[SevenNet-l3i5 (machine-learned potential)] PbC2N2S2 (C2/c), neutral nitrogen-on-sulfur antisite defect, 28-atom cell, μ_i = μ_i(pure element): energy of formation = 1.4 eV
[SOGGA] ordered MnClBr0.5I0.5 (Cm), neutral bromine-on-iodine antisite defect, 24-atom cell, μ_i = μ_i(pure element) (remark: doubtful: it includes the strain energy of another functional's geometry): energy of formation = -0.5 eV
[r²SCAN] RuPdSi4 (R-3m), neutral Ru vacancy, 24-atom cell, from the pure elements: energy of formation = 1.8 eV
[GGA-PBEsol] LaTl2BiSe4 (P2/m), neutral selenium-on-bismuth antisite defect, 32-atom cell, μ_i = μ_i(pure element): energy of formation = 2.2 eV
[r²SCAN] Y8CSe3S4 (R-3m), neutral interstitial yttrium, 32-atom cell, μ_i = μ_i(pure element): energy of formation = 5.1 eV
[MACE-MPA-0 (machine-learned potential)] Mo3ReS6Se2 (Pmm2), neutral interstitial selenium, 24-atom cell, μ_i = μ_i(pure element) (remark: doubtful: it includes the strain energy of another functional's geometry): energy of formation = 3.0 eV
[PBEsol+D3] KBaHgSb (F-43m), neutral barium monovacancy, 32-atom cell, μ_i = μ_i(pure element): energy of formation = 3.8 eV
[optB88-vdW] ZrNbGe2Sb2 (P4mm), neutral niobium-on-zirconium antisite defect, 24-atom cell, μ_i = μ_i(pure element) (remark: doubtful: it includes the strain energy of another functional's geometry): energy of formation = 0.9 eV
[r²SCAN] LaNiRhSn2 (P4/nmm), neutral rhodium-on-nickel antisite defect, 30-atom cell, μ_i = μ_i(pure element): energy of formation = -0.5 eV
[DFT-LDA] ordered Ga0.625Al0.375P0.625As0.375 (P1), neutral aluminum-on-gallium antisite defect (site 4 of 5), 32-atom cell, μ_i = μ_i(pure element) (remark: doubtful: it includes the strain energy of another functional's geometry): energy of formation = -0.1 eV
[r²SCAN] Zr4SnC2Se (P-6m2), neutral selenium-on-carbon antisite defect, 32-atom cell, μ_i = μ_i(pure element): energy of formation = 1.3 eV
[r²SCAN] Pd2Te3 (R-3m), neutral tellurium-on-palladium antisite defect, tellurium-rich, 35 atoms/cell: energy of formation = 0.2 eV
[r²SCAN] ordered In0.4Al0.6P0.2As0.8 (I-4m2), neutral indium-on-aluminum antisite defect (next to 4 As), 30-atom cell, μ_i = μ_i(pure element): energy of formation = 0.5 eV
[MACE-MPA-0 (machine-learned potential)] Ta2Nb4Si5 (C2/c), neutral silicon monovacancy (next to 5 Nb, 3 Si and 2 Ta), 44-atom cell, μ_i = μ_i(pure element): energy of formation = 2.2 eV
[GGA-PBEsol] Ca3InNSb2 (Immm), neutral indium monovacancy, 35-atom cell, μ_i = μ_i(pure element): energy of formation = 2.0 eV
[rVV10] Hf3SnSSe7 (P3m1), neutral selenium monovacancy (site 3 of 7), 36-atom cell, μ_i = μ_i(pure element): energy of formation = 3.3 eV